Crystal, Symmetry, System, Functional, Remark, Result
K₂SrCd₂O₄, C2/m, "(010) facet, 3.7 Å slab", MACE-MPA-0 (machine-learned potential), -, E_surf 0.5 J/m^2
Zn₂OS, I4̄2d, -, r2SCAN+rVV10, -, computed minimum direct band gap 1.706 eV
Mg₉LaSc₂, C2/m, "Zr at the Sc position (Zr(Sc)), 1 of 6 replaced", DFT (LDA), doubtful: it includes the strain energy of another functional's geometry, substitution energy 0.5 eV
In2Ga2B4As5P3, P1, -, DFT-HSE06, -, computed band gap Eg 0.9 eV
Sc₃Cu₂Zn, P3̄m1, "neutral Zn vacancy defect (Vac(Zn)), periodic cell with 36 atoms", r2SCAN-L, -, "near-Fermi-level density of states (DOS, window half-width ≈ 0.4 eV) 0.847 states/eV per atom"
delta-Pd₂Al₃, -, "W at the Al position (W(Al)) (6-fold site), 5.56% W-doped", DFT-r2SCAN, -, lattice parameter along the a axis 4.246 Å; lattice constant c 5.140 Å; average distance from the impurity site to the 6 nearest atoms 2.614 Å; per-atom volume change ΔV/V0 0.995 %
HfZrPtTe₆, P3m1, "neutral Te vacancy defect (Vac(Te)) (site 3 of 6), periodic cell with 36 atoms", DFT-r2SCAN, "doubtful: the average over energy may be far from the value at the Fermi level itself, and can even change the other way", "near-Fermi-level density of states (DOS, window half-width ≈ 0.4 eV) 0.320 states/eV per atom"
Ru₅CoAl₆, P4/mmm, "neutral Al vacancy defect (Vac(Al)) (14-fold site), 24-atom supercell, elemental reference states", MACE-MPA-0 (machine-learned potential), -, defect formation enthalpy ΔHf 4.0 eV
La₂CoZnBi, P4/mmm, "neutral Bi antisite on the Co site (Bi(Co)), 30-atom supercell, elemental reference states", DFT-r2SCAN, -, defect formation enthalpy ΔHf 2.2 eV
La4MnOSe6, P63mc, "Sr substituting for La (site 1 of 2), 1 in 8", PBEsol+DMFT, -, max. long-lived d moment (PM state) 4.692 Bohr magnetons; maximum instantaneous local moment of a d shell 4.729 Bohr magnetons
YAuO₂, P6₃/mmc, "neutral O vacancy defect (Vac(O)), periodic cell with 32 atoms", DFT-r2SCAN, -, average nearest-neighbor outward relaxation at the defect site -0.179 Å; largest displacement magnitude among host-lattice atoms 0.779 Å
La₂WN₄, Fddd, "(010) facet, 5.3 Å slab", DFT-r2SCAN, -, E_surf 1.2 J/m^2